Calculated properties

At the HSE06 on r2SCAN geometries level, an H atom (of a hydroxyl; nearest O at 0.999 and 1.79 Å; its O has In at 2.25 Å (which has 6 O), In at 2.36 Å (6 O), In at 2.37 Å (4 O)) at interstitial H (charge -1; as a hydroxyl; nearest metals In at 2.6 Å, In at 2.6 Å, In at 2.7 Å, Ga at 3.1 Å and In at 3.1 Å) in amorphous InGaZnO_x (In/Ga/Zn molar ratio 4/1/1) (remark: such values missed their lab check, which had only other elements; a learned potential made the glass; metals trap two of the electrons, and in HSE06 such forms are almost never as stable as charge +1; includes a lasting rearrangement of the glass) shows a ²H quadrupole coupling constant C_Q of 0.200 MHz and an asymmetry parameter of the nuclear quadrupole interaction of 0.06.
At the r²SCAN level, an H atom (of a hydroxyl; nearest O at 0.971 and 2.19 Å; its O has Ga at 2.19 Å (which has 6 O), In at 2.25 Å (5 O), In at 2.31 Å (6 O)) at interstitial H (charge +1; as a hydroxyl; nearest metals Ga at 2.5 Å, In at 2.6 Å, Ga at 2.6 Å, In at 2.6 Å and Ga at 2.7 Å) in amorphous In-Ga-O with In:Ga = 1:5 (remark: such values missed their lab check, which had only other elements; a learned potential made the glass) shows a ²H quadrupole coupling constant C_Q of 0.279 MHz and an asymmetry parameter of the nuclear quadrupole interaction of 0.01.
At the r²SCAN level, an H atom (neighbours In at 1.81 Å (which has 4 O), In at 2.23 Å (5 O); nearest O at 2.47 and 2.49 Å) at interstitial H (charge -1; as H on metal; nearest metals In at 1.8 Å, In at 2.2 Å, In at 2.5 Å, Ga at 3.0 Å and Ga at 3.2 Å) in amorphous In-Ga-O with In:Ga = 1:1 (remark: such values missed their lab check, which had only other elements; a learned potential made the glass; usually not the lowest form at this charge) shows a ²H quadrupole coupling constant C_Q of 0.041 MHz and an asymmetry parameter of the nuclear quadrupole interaction of 0.36.
According to HSE06 on r2SCAN geometries, an H atom (neighbours Ga at 1.54 Å (which has 3 O); nearest O at 2.57 and 2.57 Å) at an O vacancy holding one H (charge -1; as H on metal; the missing O was bonded to 3 Ga; nearest metals Ga at 1.9 Å, Ga at 2.2 Å, Ga at 2.5 Å, Ga at 2.5 Å and Ga at 2.9 Å) in amorphous In-Ga oxide (In:Ga = 1:2) (remark: such values missed their lab check, which had only other elements; a learned potential made the glass; metals trap two of the electrons, and in HSE06 such forms are almost never as stable as charge +1; includes a lasting rearrangement of the glass) has a ²H quadrupole coupling constant C_Q of 0.086 MHz and an asymmetry parameter of the nuclear quadrupole interaction of 0.06.
At the HSE06 on r2SCAN geometries level, an H atom (of a hydroxyl; nearest O at 0.993 and 1.68 Å; its O has Ga at 1.84 Å (which has 4 O), Ga at 1.92 Å (5 O)) at interstitial H (charge +1; as a hydroxyl; nearest metals Ga at 2.3 Å, Ga at 2.4 Å, Ga at 2.6 Å, Ga at 3.3 Å and Ga at 3.3 Å) in amorphous Ga-Zn oxide (Ga:Zn = 2:1) (remark: such values missed their lab check, which had only other elements; a learned potential made the glass) shows a ²H quadrupole coupling constant C_Q of 0.210 MHz and an asymmetry parameter of the nuclear quadrupole interaction of 0.14.
According to HSE06 on r2SCAN geometries, an H atom (of a hydroxyl; nearest O at 0.969 and 2.52 Å; its O has Zn at 1.96 Å (which has 4 O), Zn at 2.01 Å (4 O)) at interstitial H (charge -1; as a hydroxyl; nearest metals Ga at 2.3 Å, Zn at 2.3 Å, Zn at 2.6 Å, Zn at 2.7 Å and Zn at 2.8 Å) in amorphous InGaZnO_x (In/Ga/Zn molar ratio 1/3/6) (remark: such values missed their lab check, which had only other elements; a learned potential made the glass; metals trap two of the electrons, and in HSE06 such forms are almost never as stable as charge +1) has a ²H quadrupole coupling constant C_Q of 0.286 MHz and an asymmetry parameter of the nuclear quadrupole interaction of 0.01.
At the r²SCAN level, an H atom (neighbours In at 1.91 Å (which has 5 O), In at 1.98 Å (5 O); nearest O at 2.52 and 2.63 Å) at an O vacancy holding one H (charge -1; as H on metal; the missing O was bonded to 3 In; nearest metals In at 1.8 Å, In at 2.1 Å, In at 2.4 Å, In at 3.4 Å and In at 3.6 Å) in amorphous In-Zn oxide (In:Zn = 5:1) (remark: such values missed their lab check, which had only other elements; a learned potential made the glass; it may ionize in a larger cell; metals trap two of the electrons, and in HSE06 such forms are almost never as stable as charge +1) shows a ²H quadrupole coupling constant C_Q of 0.055 MHz and an asymmetry parameter of the nuclear quadrupole interaction of 0.06.
At the r²SCAN level, an H atom (neighbours Ga at 1.61 Å (which has 3 O), In at 2.07 Å (4 O); nearest O at 2.63 and 2.65 Å) at interstitial H (charge -1; as H on metal; nearest metals Ga at 1.6 Å, In at 2.1 Å, In at 2.9 Å, Zn at 3.4 Å and Ga at 3.7 Å) in amorphous InGaZnO_x (In/Ga/Zn molar ratio 2/1/3) (remark: such values missed their lab check, which had only other elements; a learned potential made the glass; usually not the lowest form at this charge; includes a lasting rearrangement of the glass) shows a ²H quadrupole coupling constant C_Q of 0.070 MHz and an asymmetry parameter of the nuclear quadrupole interaction of 0.23.
At the HSE06 on r2SCAN geometries level, an H atom (neighbours Ga at 1.67 Å (which has 3 O), Ga at 1.73 Å (3 O); nearest O at 2.73 and 2.80 Å) at an O vacancy holding two H (charge +2; as one H on metal and a hydroxyl; the missing O was bonded to 3 Ga; nearest metals Ga at 1.8 Å, Ga at 1.8 Å, Ga at 2.5 Å, Ga at 3.3 Å and Ga at 3.4 Å) in amorphous Ga-Zn-O with Ga:Zn = 5:1 (remark: such values missed their lab check, which had only other elements; a learned potential made the glass) shows a ²H quadrupole coupling constant C_Q of 0.080 MHz and an asymmetry parameter of the nuclear quadrupole interaction of 0.24.
According to HSE06 on r2SCAN geometries, an H atom (of a hydroxyl; nearest O at 1.000 and 1.70 Å; its O has Ga at 1.82 Å (which has 4 O), Zn at 1.99 Å (4 O)) at interstitial H (charge -1; as a hydroxyl; nearest metals Ga at 2.3 Å, Zn at 2.4 Å, In at 2.9 Å, Zn at 3.1 Å and In at 3.3 Å) in amorphous In-Ga-Zn oxide (In:Ga:Zn = 2:1:2) (remark: such values missed their lab check, which had only other elements; a learned potential made the glass; the structure isn't a minimum in HSE06; metals trap two of the electrons, and in HSE06 such forms are almost never as stable as charge +1; includes a lasting rearrangement of the glass) has a ²H quadrupole coupling constant C_Q of 0.194 MHz and an asymmetry parameter of the nuclear quadrupole interaction of 0.17.
At the r²SCAN level, an H atom (neighbours In at 1.92 Å (which has 5 O), In at 1.92 Å (5 O); nearest O at 2.51 and 2.60 Å) at interstitial H (charge -1; as H on metal; nearest metals In at 1.9 Å, In at 1.9 Å, In at 2.8 Å, Ga at 3.0 Å and Ga at 3.1 Å) in amorphous InGaZnO_x (In/Ga/Zn molar ratio 2/3/1) (remark: such values missed their lab check, which had only other elements; a learned potential made the glass; usually not the lowest form at this charge; includes a lasting rearrangement of the glass) shows a ²H quadrupole coupling constant C_Q of 0.062 MHz and an asymmetry parameter of the nuclear quadrupole interaction of 0.12.
According to r²SCAN, an H atom (neighbours Zn at 1.61 Å (which has 3 O), In at 2.02 Å (4 O); nearest O at 2.59 and 2.65 Å) at an O vacancy with one H 2.1 Å away (charge -1; as H on metal; the missing O was bonded to 2 In, 1 Ga and 1 Zn; the metals nearest to the vacant site are In at 1.3 Å, In at 2.1 Å, Ga at 2.3 Å, Zn at 2.7 Å and Ga at 3.4 Å) in amorphous InGaZnO₄ quenched at 3 K/ps (remark: such values missed their lab check, which had only other elements; a learned potential made the glass; metals trap two of the electrons, and in HSE06 such forms are almost never as stable as charge +1) has a ²H quadrupole coupling constant C_Q of 0.062 MHz and an asymmetry parameter of the nuclear quadrupole interaction of 0.24.